DFT results

At the r2SCAN level, DyFeSi3 [I4mm] shows a B$_{0}$ of 130 GPa.

According to r2SCAN+U, BaMoO$_{3}$ [No. 123] has a B$_{0}$ of 173 GPa.

At the r2SCAN+D4 level, ordered LaAlTe$_{0.5}$Se$_{2.5}$ [No. 38] shows a B$_{0}$ of 71 GPa.

According to r2SCAN, Ti2CoCuSn2 [P-4m2] has a B$_{0}$ of 129 GPa.